Calculated properties

When a (1 0 0)-oriented surface of MgNi₂AgGe₂ [Pmn2₁, #31] (6.1 Å film) is calculated with DFT (PBE), the average nearest-neighbor distance is 2.431 Å, the film thickness measured between the outermost atomic centers is 4.703 Å and the shortest nearest-neighbor distance is 2.270 Å. We ran DFT (PBE) on the (010) surface of CdMg3O4 [Cm] (5.1 Å film) and found that its average nearest-neighbor distance is 1.962 Å, its film thickness measured between the outermost atomic centers is 3.624 Å and its shortest nearest-neighbor distance is 1.904 Å. We ran DFT (PBE) on a (112̄0)-oriented surface of AlBN₂ [P3m1, #156] (7.2 Å film) and found that its average nearest-neighbor distance is 1.597 Å, its film thickness measured between the outermost atomic centers is 6.012 Å and its shortest nearest-neighbor distance is 1.438 Å. When a (101̄0)-oriented surface of VMoO₂ [P3̄m1, #164] (9.5 Å film) is calculated with DFT (PBE) (remark: doubtful: the cells may differ in a second way, such as a distortion that only some of them made, so their differences needn't come from the stated change), the average nearest-neighbor distance is 2.070 Å, the film thickness measured between the outermost atomic centers is 9.072 Å and the shortest nearest-neighbor distance is 1.972 Å. When a (1 1 0)-oriented surface of half-Heusler LiInSn (9.4 Å film) is calculated with DFT (PBEsol), the average nearest-neighbor distance is 2.865 Å, the film thickness measured between the outermost atomic centers is 7.670 Å and the shortest nearest-neighbor distance is 2.839 Å. When the (110) surface of KInS2 [I-42d] (5.1 Å film) is calculated with DFT (PBEsol), the average nearest-neighbor distance is 2.619 Å, the film thickness measured between the outermost atomic centers is 3.566 Å and the shortest nearest-neighbor distance is 2.456 Å. We ran DFT (PBEsol) on a (112̄0)-oriented surface of Au₂In₃Sn [R3m, #160] (4.6 Å film) and found that its average nearest-neighbor distance is 2.815 Å, its film thickness measured between the outermost atomic centers is 2.603 Å and its shortest nearest-neighbor distance is 2.801 Å. We ran DFT (PBE) on the (110) surface of Li [Im-3m] (9.7 Å film) and found that its average nearest-neighbor distance is 2.893 Å, its film thickness measured between the outermost atomic centers is 7.053 Å and its shortest nearest-neighbor distance is 2.893 Å. When a (112̄0)-oriented surface of TaNbC [P3m1, #156] (7.8 Å film) is calculated with DFT (PBE), the average nearest-neighbor distance is 2.127 Å, the film thickness measured between the outermost atomic centers is 6.121 Å and the shortest nearest-neighbor distance is 2.094 Å. We ran DFT (PBE) on a (0 1 0)-oriented surface of magnesium silicon arsenide (MgSiAs₂) [Pna2₁, #33] (8.4 Å film) and found that its average nearest-neighbor distance is 2.401 Å, its film thickness measured between the outermost atomic centers is 7.230 Å and its shortest nearest-neighbor distance is 2.250 Å. When a (0 0 1)-oriented surface of cadmium selenide (CdSe) [Fm3̄m, #225] (14.3 Å film) is calculated with DFT (PBE), the average nearest-neighbor distance is 2.819 Å, the film thickness measured between the outermost atomic centers is 11.65 Å and the shortest nearest-neighbor distance is 2.771 Å. We ran DFT (PBEsol) on the (110) surface of rock-salt HfN [Fm-3m] (7.9 Å film) and found that its average nearest-neighbor distance is 2.159 Å, its film thickness measured between the outermost atomic centers is 6.181 Å and its shortest nearest-neighbor distance is 2.126 Å. We ran DFT (PBE) on a slab cut parallel to the (100) plane of Mn₂AlSb (about 10 Å thick (on the ordered crystal's own axes), with Bi for the outermost Sb) and found that its average nearest-neighbor distance is 2.594 Å, its geometric thickness (center to center of the outermost atoms) is 9.473 Å and its nearest-neighbor distance between a substituted site and the rest of the film is 2.785 Å. When a (112̄0)-oriented surface of Ti₂CN [P3̄m1, #164] (9.0 Å film) is calculated with DFT (PBE), the average nearest-neighbor distance is 2.054 Å, the film thickness measured between the outermost atomic centers is 7.380 Å and the shortest nearest-neighbor distance is 1.938 Å. When the (100) surface of InGa2N3 [Cmc21] (14.9 Å film) is calculated with DFT (PBEsol), the average nearest-neighbor distance is 1.949 Å, the film thickness measured between the outermost atomic centers is 13.46 Å and the shortest nearest-neighbor distance is 1.833 Å. We ran DFT (PBEsol) on a slab cut parallel to the (101̄0) plane of tantalum nitride (TaN) (about 8 Å thick, with Zr for the outermost Ta) and found that its average nearest-neighbor distance is 2.165 Å, its geometric thickness (center to center of the outermost atoms) is 6.619 Å and its nearest-neighbor distance between a substituted site and the rest of the film is 2.177 Å.